Simulation summary

pristine Ru(0001), C atom (bonded to H and C, and to 3 Ru of the surface; one of 2 alike) of intact adsorbed C2H2, coverage 0.99 per nm² by RPBE ΔSCF on r²SCAN+rVV10 geometries (remark: not checked against measurements) -> core-level C 1s binding-energy shift (relative to C bonded to H and C in gaseous C2H2, after adding the adsorbate-free surface's work function) -2.51 eV
a-HfO2 (6.7 OH/nm²), C atom (in CH2O; bonded to 2 H and O, and to O of the surface) of reacted HCHO (turned into CH3O2 (with OH from the slab, on Hf)), coverage 0.84 per nm² by HSE06 ΔSCF on r²SCAN+rVV10 geometries (remark: not checked against measurements; one small patch, and a learned potential made the glass; other products may be lower) -> core-level C 1s binding-energy shift (relative to C bonded to 2 H and O in gaseous HCHO) -2.66 eV
(2×1)-reconstructed Si(100) surface with each dimer atom capped by one H, C atom (in C3H8N; bonded to 3 H and C) of the adsorbed product of the step Si-H* + Hf(NEtMe)4 → Si-NEtMe* + HfH(NEtMe)3, coverage 0.85 per nm² by PBEsol ΔSCF on r²SCAN+rVV10 geometries (remark: not checked against measurements; the product may have lower forms) -> core-level C 1s binding-energy shift (relative to C bonded to 3 H and C in gaseous Hf(NEtMe)4) -0.63 eV
SiO2 on (11-20)-oriented SiC (4H polytype), C atom (bonded to 4 Si at 1.83 to 1.91 Å; 1.9 Å from the defect's centre; 2.3 Å into the 4H-SiC from the interface) at a Si dangling bond (backed by three C) (charge -1; 0.6 Å into the 4H-SiC from the interface) in a stack by r²SCAN ΔSCF on HSE06 geometries (remark: atoms' shifts narrowly missed their lab check; one small model of the interface) -> core-level C 1s binding-energy shift (relative to the mean line inside the 4H-SiC without the defect) -1.19 eV